Formula  Space group  Functional  Result
AgScIrPt  F-43m  r2SCAN+rVV10  density of states within about 0.2 eV of the Fermi level 0.520 states/eV per atom; mean Fermi velocity 5.677 10⁵ m/s; Drude plasma energy (mean over directions) 5.672 eV; resistivity times mean free path, ρλ (mean over directions) 9.977 10⁻¹⁶ Ω m²
Al4PSb3  Amm2  DFT-PBEsol  calculated smallest direct gap 0.339 eV